Simulation summary

amorphous In-Ga oxide (In:Ga = 1:1), O atom (bonded to 3 Ga at 1.88 to 1.93 Å), defect-free, quenched sample 7; LAK on r2SCAN geometries (remark: such values missed their lab check; a learned potential made the glass); ¹⁷O C_Q 4.70 MHz